Simulation summary

* porous OSG (SiCOH) with CH3/Si = 2/3 (Si₂₇C₁₈O₄₅H₅₄ cell), reaction Si-O + HF → Si-F + H-O of one molecule with one Si-O bond, for one representative 1.62 Å Si–O bond, attacked Si coordinated by 3 O and 1 C, leaving O by 2 Si, Si–O–Si angle 139°: r2SCAN+rVV10 (remark: this method missed its lab check on reaction energies; the glass is a bond-switching model) energy of reaction from the separated gas molecule and glass, negative when energetically favored -0.35 eV
* monoclinic hafnium oxide, Niᵢ, ground-state configuration along the migration path: r2SCAN (remark: not checked against measurements) minimum principal component of the elastic dipole tensor for q = 0 (positive = expansive) 4.1 eV, P_2 (q = 0), elastic dipole tensor eigenvalue with P_1 ≤ P_2 ≤ P_3 (positive for expansion) 5.6 eV, largest principal value of the elastic dipole tensor in charge state 0 (positive for lattice expansion) 13.1 eV
* InGaZnO₄ (amorphous), O atom (bonded to 2 In, 1 Ga and 1 Zn; to 1 In, 1 Ga and 1 Zn without the defect; 3.99 Å from the defect) at an O vacancy holding one H (charge -1; as H on metal; the missing O was bonded to 1 In, 2 Ga and 1 Zn; nearest metals Ga at 2.0 Å, Zn at 2.0 Å, Ga at 2.2 Å, In at 2.4 Å and Zn at 3.3 Å): HSE06 on r2SCAN geometries (remark: such values missed their lab check; a learned potential made the glass; it may ionize in a larger cell; metals trap two of the electrons, and in HSE06 such forms are almost never as stable as charge +1) electric quadrupole coupling constant C_Q of the O-17 nucleus 3.29 MHz
* Cu(100) covered by one pseudomorphic Co monolayer: r2SCAN+rVV10 (remark: the added element's arrangement is assumed) work function φ 4.8 eV
* hydrogen-terminated Si(001) 2×1 surface, gain peak (mostly the scissor of BH2 bonded to Ge and Si) in the infrared difference spectrum (after less before, reacting groups only, field normal to the surface, 20 cm-1 line width) of the step BH3(g) + H* → BH2* + H2(g) (at a surface Ge atom next to Si), cell area 2.4 nm²: r2SCAN+rVV10 (remark: not checked against measurements; this method's intensities are noisy on Si and Ge, and weak ones by twofold or more; the product may have lower forms) IR intensity gained per cell (single-line equivalent at equal height) 8.7 km/mol
* anatase titanium dioxide, Br(O): G₀W₀@r2SCAN + r2SCAN relaxation energies (remark: an unsure finite-size correction; the host's gap is unsure; not converged with the cell's size; not checked against measurements) (7+/5+) charge transition level above the VBM 0.60 eV
* monoclinic (P21/c) ZrO2 with Ga on 6.25% of the cation sites and compensating vacancies on 1.56% of the O sites, clamped to the polar phase's (001) plane at 0% biaxial strain, in its own lowest orientation, one quasi-random Zr30Ga2O63 cell: HSE06 on r2SCAN+rVV10 geometries (remark: not checked against measurements) calculated band-gap energy (counting any defect levels) 5.2 eV
* amorphous SiO2 with 4.1 OH per nm², thiophene adsorbed, 1.45 nm² cell: transition-state theory on ωB97M-V//r2SCAN+rVV10 (remark: not checked against measurements; one patch of a glass that a learned potential made; the reference surface relaxed to a lower form; the slab has a lower form) Arrhenius E_des for intact molecular desorption at 250 °C 0.60 eV, log10 of the molecular desorption rate constant in s⁻¹ at 150 °C 8.7, log10 of the molecular desorption rate constant in s⁻¹ at 250 °C 10.1, log10 of the molecular desorption rate constant in s⁻¹ at 350 °C 11.0, log10 of the molecular desorption rate constant in s⁻¹ at 450 °C 11.6
* first intermediate in the aqueous cleavage of the Si-O bond of SiF2-O in the ring SiF2O(SiH2O)4 (a cluster model of SiO2) by water (helped by H3PO4), 3 further explicit waters, etchant at 1 mol/L, associative path; at this point: adduct: B3LYP-D4/C-PCM d(Si–O) for the bond to the leaving group 1.688 Å
* disilicon dinitride oxide (Si₂ON₂) (space group Cmc2₁), P(Si): HSE06 (remark: the host's gap may be too narrow; this method missed its lab check) (+/-) charge transition level above the VBM 4.68 eV, (+/-) charge transition level below the CBM 1.91 eV
* amorphous In-Ga oxide (In:Ga = 1:2), O atom (bonded to 2 In and 2 Ga; 3.99 Å from the defect) at interstitial H (charge +1; as a hydroxyl; nearest metals Ga at 2.5 Å, In at 2.6 Å, In at 2.6 Å, In at 2.9 Å and In at 2.9 Å): HSE06 on r2SCAN geometries (remark: such values missed their lab check; a learned potential made the glass; includes a lasting rearrangement of the glass) electric quadrupole coupling constant C_Q of the O-17 nucleus 2.91 MHz
* gas-phase DEA reaction GaH(OH)₂ + e⁻ → Ga(OH)₂ + H⁻: r2SCAN-D4//ωB97X-D3(BJ) (remark: not checked against measurements) reaction threshold energy from thermochemistry at 0 K 2.56 eV
* Ru-on-Ru(101̄5) thermal ALD (Ru(PhEt)(chd) → HCOOH), doses: 10 Pa for 2 s then 100 Pa for 10 s, with 5 s purges, PhEt: ethylbenzene, chd: 1,3-cyclohexadiene: a mean-field microkinetic model on rev-vdW-DF2 (worse than guessing on published processes) (remark: this model missed its lab check; every site acts as a step edge in the model; the precursor already loosens a ligand as it lands; the model has no sink for the precursor's carbon, so any that stays limits growth; no sign that the precursor is stable; rests on which adsorbates are assumed to crowd each other; the precursor may go on decomposing, so the real window may end far lower; the window has gaps; near this end, growth that counts as self-limited may still rise with the dose) ALD window upper limit (scan range 50–400 °C) 225 °C
* Os (space group P63/mmc), slip by 1/3[-12-10] on (10-10), under 3% compressive strain along the plane's normal, counting the work against that constant stress: LDA on r2SCAN geometries (remark: not checked against measurements) unstable stacking fault energy γ_usf with relaxation only normal to the slip plane 2185 mJ/m²
* Ni(tmeda)Cl2 adsorbed on Ni/Si-terminated NiSi(111) precovered with 2.6 Si per nm², 1.54 nm² cell, tmeda: tetramethylethylenediamine: r2SCAN+rVV10//rev-vdW-DF2 (remark: the same calculation in rev-vdW-DF2 missed its lab check on clean surfaces; an adsorbed state may be short-lived; it may split as it lands; may be bound too weakly, as this method favours another spin) change in E_ads with respect to the pristine surface (positive = less strongly bound) 0.64 eV
* monoclinic zirconia, As(Zr), charge 0, spin 1/2, about C1 symmetry, nucleus: Zr with 7 O at 2.04 to 2.27 Å, 3.68 Å from the atom with the most spin: DD-PBE0 on HSE06 geometries (remark: this charge is never the stable one; the isotropic part is numerically unsure by about 3 MHz; the isotropic part lacks core polarization) isotropic component of the ⁹¹Zr hyperfine tensor -6.71 MHz
* Ta₃PbS₆ (space group P6₃/mcm), crystal structure from r2SCAN: LAK ⟨v_F⟩ 4.17 ×10⁵ m/s
* Si(CH₃)₃–OSiH₃ + HF·H₃O⁺ (aqueous Si–O cleavage, low-k OSG cluster model), 3 extra explicit H2O, [preassociated etchant] = 1 M, direct route, no adduct: r2SCAN-D4/SMD//B3LYP-D4 (remark: this method missed its lab check; the change with temperature is unreliable) lg(k/s⁻¹) per bond from Eyring theory at 80 °C and c(preassociated etchant) = 1 mol/L -1.2
* amorphous In-Ga-Zn oxide (In:Ga:Zn = 2:1:1), O atom (neighbours Ga at 1.82 Å (which has 4 O), Zn at 1.94 Å (3 O), Zn at 1.95 Å (5 O); 2.73 Å from the defect) at interstitial H (charge -1; as H on metal; nearest metals Zn at 1.6 Å, Ga at 1.8 Å, In at 3.0 Å, In at 3.2 Å and Zn at 3.3 Å): LAK on r2SCAN geometries (remark: such values missed their lab check; a learned potential made the glass; usually not the lowest form at this charge) electric quadrupole coupling constant C_Q of the O-17 nucleus 5.21 MHz, quadrupole asymmetry parameter η 0.12
* gas-phase reaction As(NEt2)3 → AsH(NEt2)2 + EtN=CHMe: transition-state theory on ωB97M(2)//PBE0-D3(BJ) (remark: not checked against measurements) log10 of the high-pressure-limit unimolecular rate constant k∞ in s⁻¹ at 200 °C -21.3, log10 of the high-pressure-limit unimolecular rate constant k∞ in s⁻¹ at 300 °C -15.2, log10 of the high-pressure-limit unimolecular rate constant k∞ in s⁻¹ at 400 °C -10.9
* amorphous ternary oxide containing gallium and zinc in a mole ratio of 2 to 1, O atom (bonded to 1 Ga and 2 Zn; 3.83 Å from the defect) at interstitial H (charge -1; as a hydroxyl; nearest metals Ga at 2.4 Å, Zn at 2.4 Å, Ga at 2.7 Å, Ga at 2.9 Å and Ga at 2.9 Å): LAK on r2SCAN geometries (remark: such values missed their lab check; a learned potential made the glass; metals trap two of the electrons, and in HSE06 such forms are almost never as stable as charge +1; includes a lasting rearrangement of the glass) electric quadrupole coupling constant C_Q of the O-17 nucleus -4.14 MHz
* gaseous TeCl(NEtMe), name: chloro(ethylmethylamido)tellurium: ωB97M-V//ωB97X-D3(BJ) (remark: the ion is at best metastable) cation relaxation energy (E_relaxed − E_neutral geometry) -0.48 eV
* amorphous ternary oxide containing gallium and zinc in a mole ratio of 1 to 1, O atom (bonded to 1 Ga and 2 Zn; to 1 Ga and 3 Zn without the defect; 2.64 Å from the defect) at interstitial H (charge -1; as a hydroxyl; nearest metals Ga at 2.4 Å, Zn at 2.4 Å, Zn at 2.7 Å, Zn at 3.1 Å and Zn at 3.2 Å): LAK on r2SCAN geometries (remark: such values missed their lab check; a learned potential made the glass; metals trap two of the electrons, and in HSE06 such forms are almost never as stable as charge +1; includes a lasting rearrangement of the glass) electric quadrupole coupling constant C_Q of the O-17 nucleus -3.59 MHz
* bare tetragonal SrTiO3(001), TiO2-ended, surface O atom (bonded to 2 Ti and 2 Sr; level with the surface's top heavy atom; one of 16 alike): r2SCAN on r2SCAN+rVV10 geometries (remark: the real surface's full reconstruction is left out) ground-state partial charge on O from Bader analysis -1.24 e, final-state Bader charge of O, including the core-hole charge -0.78 e